Compound; System; Functional; Remark; Activation barrier from the adsorbed reactant [eV]; Energy of the transition state relative to the gas-phase reactant [eV]
C2H2* dissociation to CHC* + H* at the (211) surface of rhodium; -; rev-vdW-DF2; this method missed its lab check; 0.21; -2.94
reaction Ru(chd)(CO)3* → Ru(chd)(CO)2* + CO* on Ru(0001); chd: 1,3-cyclohexadiene; r2SCAN+rVV10//rev-vdW-DF2; the same calculation in rev-vdW-DF2 missed its lab check; 0.23; -4.16